Simulation summary

HSE06 predicts that RuRh$_{3}$ intermetallic (space group Pm$\bar{3}$m, #221) has a density of states within about 0.2 eV of the Fermi energy of 0.941 states/eV per atom and an avg. Fermi velocity v$_{F}$ of 6.150 10⁵ m/s.
SG4 gives TiCuAu$_{8}$ intermetallic (space group C2/m, #12) (remark: doubtful: it includes the strain energy of another functional's geometry) a formation energy from the elements of -0.15 eV/atom.
PBEsol predicts that Pt replacing Ir in V$_{2}$Ru$_{3}$Ir$_{3}$ intermetallic (space group P$\bar{6}$m2, #187) (1 in every 9 substituted) has a substitutional energy of -0.06 eV.
r²SCAN gives GdYPd$_{6}$In intermetallic (space group P3m1, #156) a density of states within about 0.4 eV of the Fermi energy of 0.355 states/eV per atom, a spin polarization near the Fermi level of 3.10 %, a polycrystalline shear modulus in the Voigt-Reuss-Hill approximation of 22.20 GPa, a modulus of elasticity (Hill average) of 62.72 GPa, a maximum zone-centre phonon frequency ω$_{max}$ of the modelled cell of 256.1 cm^-1 and a maximum site-projected spin moment of 7.091 μB.
r²SCAN+rVV10 gives the (11-20) surface of Sc2SeS (space group R3m) (9.1 Å film) a calculated band gap of 0.00 eV.
PBEsol gives TiIrCoAl intermetallic (space group P4mm, #99) a density of states within about 0.2 eV of the Fermi energy of 0.610 states/eV per atom and an avg. Fermi velocity v$_{F}$ of 2.408 10⁵ m/s.
HSE06 gives La$_{6}$InPbGe (lanthanum indium lead germanide) (space group P$\bar{6}$, #174) a K$_{0}$ of 45 GPa.
r²SCAN predicts that Bi$_{2}$Se$_{2}$ICl (space group Pmn2$_{1}$, #31) has a ρ of 6.067 g cm⁻³, a nearest-neighbor distance averaged over all atoms of 2.848 Å, a lattice constant a of 4.141 Å, a unit cell dimension b of 8.232 Å, a lattice parameter c of 11.85 Å and an average distance from I to its 2 nearest neighbors of 3.227 Å.
HSEsol predicts that a freestanding sheet of Sb$_{6}$S$_{3}$Se$_{2}$Te$_{4}$ (space group Cm, #8) (layer count 1) (remark: doubtful) has an ionization potential of 5.36 eV.
LDA predicts that the (100) surface of Pt$_{2}$PdB (platinum palladium boride) (space group Cmcm, #63) (thickness t = 5.1 Å) has a WF of 5.23 eV.
TM gives the (110) surface of Pd8Sn (space group I4/mmm) (17.6 Å film) a calculated band gap of 0.00 eV.
HISS gives XA-type Fe$_{2}$CoSi a calculated band gap of 0.00 eV.